{"compound": "melt-quenched amorphous InGaZnO4 (quench rate 270 K/ps)", "system": "Ga atom (bonded to 4 O at 1.83 to 1.87 Å), quenched sample no. 3, free of defects", "method": "HSE06 on r²SCAN geometries", "remark": "such values missed their lab check; a learned potential made the glass; the sign means little, as η is near 1", "quadrupole coupling C_Q of ⁷¹Ga [MHz]": -15.8}